With ωB97M-V//ωB97X-D3(BJ), we obtain for the gas-phase ion-pair formation e⁻ + AlH2(nBu) → AlH(nBu)⁺ + H⁻ + e⁻ (remark: not checked against measurements) a thermochemical onset at 0 K of 8.73 eV.